beta-Si3N4, interstitial Si, Cs geometry, charge q = -1 by PBEsol at r2SCAN's lattice => d(Si–N) at the defect 2.098 Å